CH3OH on the (101) face of Al/Cu-terminated θ-CuAl2 by rev-vdW-DF2 -> ΔE_ZPE,ads 0.03 eV, Bader charge on the adsorbate (net) -0.17 e, ΔΦ_ads at an area of 1.41 nm² per adsorbate -0.52 eV, highest adsorbate normal-mode frequency (harmonic approximation) 3114 1/cm
BH2F adsorbed on Rh(100) by rev-vdW-DF2 (remark: some starts fell apart, so it may be short-lived) -> ΔE_ZPE,ads 0.02 eV, Bader charge on the adsorbate (net) -0.02 e, ΔΦ_ads at an area of 1.16 nm² per adsorbate -0.25 eV, highest adsorbate normal-mode frequency (harmonic approximation) 2616 1/cm
TaH3Cp2 adsorbed on N-terminated ε-TaN(10-11) by rev-vdW-DF2 (remark: an adsorbate's ring lies on the surface, and has nearly left its metal) -> ΔE_ZPE,ads -0.09 eV, Bader charge on the adsorbate (net) -1.03 e, ΔΦ_ads at an area of 1.96 nm² per adsorbate -0.42 eV, highest adsorbate normal-mode frequency (harmonic approximation) 3170 1/cm
cyclo[CH2CH2CH2CH2CH2CH2] adsorbed on Pt(111) by rev-vdW-DF2 -> ΔE_ZPE,ads -0.09 eV, Bader charge on the adsorbate (net) 0.14 e, ΔΦ_ads at an area of 1.29 nm² per adsorbate -0.72 eV, highest adsorbate normal-mode frequency (harmonic approximation) 2971 1/cm
SiBr2 adsorbed on Mo/Si-terminated tetragonal MoSi2(110) by rev-vdW-DF2 (remark: some starts fell apart, so it may be short-lived) -> ΔE_ZPE,ads 0.02 eV, Bader charge on the adsorbate (net) -0.56 e, ΔΦ_ads at an area of 1.25 nm² per adsorbate 0.45 eV, highest adsorbate normal-mode frequency (harmonic approximation) 286 1/cm
AlH2(iPr-amd) adsorbed on Al-terminated NiAl(100), iPr-amd: N,N'-diisopropylacetamidinate by rev-vdW-DF2 (remark: some starts fell apart, so it may be short-lived) -> ΔE_ZPE,ads -0.03 eV, ΔΦ_ads at an area of 1.49 nm² per adsorbate -0.59 eV, highest adsorbate normal-mode frequency (harmonic approximation) 3063 1/cm
CH3OH on (131)-oriented C54 TiSi2 with a mixed Si/Ti terminating layer (crystal axes chosen so that a < b < c) by rev-vdW-DF2 -> ΔE_ZPE,ads 0.05 eV, Bader charge on the adsorbate (net) 0.00 e, ΔΦ_ads at an area of 1.11 nm² per adsorbate -0.71 eV, highest adsorbate normal-mode frequency (harmonic approximation) 3523 1/cm